Computed values

At the ωB97M-V//r²SCAN+rVV10 with a CCSD(T) cluster correction level, the reaction O-Cu(dmap)* + H2 → O-CuH* + Hdmap (co-reactant's ligand exchange; following O-H* + Cu(dmap)2 → O-Cu(dmap)* + Hdmap; the grafted Cu is bonded to one O and one OH of the surface; dmap = 1-dimethylamino-2-propoxo) on α-cristobalite SiO2(101) with 4.9 single silanols per nm² (1.63 nm² cell) (remark: not checked against measurements; the reference surface relaxed to a lower form) shows an energy of adsorption before reaction, with negative values for bound states of -0.06 eV. According to rev-vdW-DF2//r²SCAN+rVV10, the reaction N-Si(SiCl3)Cl2* + N2H4 → N-Si(SiCl3)Cl(NHNH2)* + HCl (co-reactant's ligand exchange; following N-H* + Si2Cl6 → N-Si(SiCl3)Cl2* + HCl; the grafted Si is bonded to one NH of the surface; SiCl3 = trichlorosilyl) on (0001) surface of β-Si3N4 covered by 6.0 NH2 and 6.0 NH per nm² (surface supercell of 1.50 nm²) (remark: not checked against measurements) has an energy of adsorption before reaction, with negative values for bound states of -0.72 eV, a ΔE_rxn from the separated reactants to the separated products of 0.36 eV, a reaction energy ΔE, separated reactants → separated products, at the most favorable site found of 0.15 eV, an E(adsorbed products) − E(separated reactants), before desorption of -0.62 eV and a product desorption energy of 0.98 eV. At the HSE06-D3(BJ)//r²SCAN+rVV10 with a ωB97M-V cluster correction level, the etch step (*Ge)2(*GeH)Ge(OH) + HF(g) → (*Ge)(*GeH)GeF(OH) + *GeH (HF breaking the Ge-Ge back bond) on Ge(100)-2×1 with the dangling bond of every dimer atom saturated by one H (in-plane cell area of 1.28 nm²) (remark: not checked against measurements) shows an energy change on adsorption of the intact reactant (negative if bound) of -0.60 eV and a ΔE (separated reactants → product) of 0.08 eV. At the rev-vdW-DF2//r²SCAN+rVV10 level, the etch step (*Si)(*SiF)2SiF + H2O(g) → (*Si)(*SiF)2Si(OH) + HF(g) (H2O replacing F) on (110)-oriented silicon in which every top surface atom carries one F atom (in-plane cell area of 1.25 nm²) (remark: not checked against measurements) shows an energy change on adsorption of the intact reactant (negative if bound) of -0.36 eV, a ΔE (separated reactants → separated products) of 0.18 eV and a reaction energy ΔE_r (free reactants to adsorbed products, desorption excluded) of 0.38 eV.